DFT results

When the gas-phase ion-pair formation e⁻ + C6F12O → i-C3F7⁻ + CF3CF2CO⁺ + e⁻ (parent molecule: perfluoro(2-methyl-3-pentanone)) is calculated with r2SCAN-D4//ωB97X-D3(BJ) (remark: not checked against measurements), the thermochemical threshold at 0 K is 9.29 eV.